{"compound": "Y₂Ti₂Rh₃", "space_group": "R3̄m", "method": "DFT (r2SCAN)", "enthalpy of formation [eV atom⁻¹]": -0.76}
{"compound": "Hf₄CO", "space_group": "I4₁md", "method": "hybrid DFT (HSE06)", "remark": "doubtful: it includes the strain energy of another functional's geometry", "enthalpy of formation [eV atom⁻¹]": -1.24}
{"compound": "B19 VPt", "method": "TM", "remark": "doubtful: the cell isn't fully relaxed", "enthalpy of formation [eV atom⁻¹]": -0.55}
{"compound": "SrAu₄Sb₄", "space_group": "I4/m", "method": "r²SCAN+SOC", "remark": "doubtful: it includes the strain energy of another functional's geometry", "enthalpy of formation [eV atom⁻¹]": -0.31}
{"compound": "BeCu₂SiS₄", "space_group": "Aem2", "method": "DFT (LDA)", "enthalpy of formation [eV atom⁻¹]": -0.74}
{"compound": "ordered Mg₀.₂₅Cd₀.₇₅Se₀.₅Te₀.₅", "space_group": "Cmmm", "method": "SCAN", "remark": "doubtful: it includes the strain energy of another functional's geometry", "enthalpy of formation [eV atom⁻¹]": -0.57}
{"compound": "LiZrPdIn", "space_group": "P4̄3m", "method": "r²SCAN+rVV10", "remark": "doubtful: it includes the strain energy of another functional's geometry", "enthalpy of formation [eV atom⁻¹]": -0.53}
{"compound": "Ga₂Al₂NAs₃", "space_group": "P3m1", "method": "r²SCAN+rVV10", "remark": "doubtful: it includes the strain energy of another functional's geometry", "enthalpy of formation [eV atom⁻¹]": -0.41}